1. Ta4NbV2 in Cmmm: r²SCAN average distance between Nb and its 4 nearest neighbours 2.504 Å
2. Sr2TaNbO7 in No. 8: HSE average distance between Nb and its 4 nearest neighbours 1.865 Å, average distance between Ta and its 4 nearest neighbours 1.878 Å
3. Ta4Nb2V in No. 65: r²SCAN average distance between Nb and its 4 nearest neighbours 2.564 Å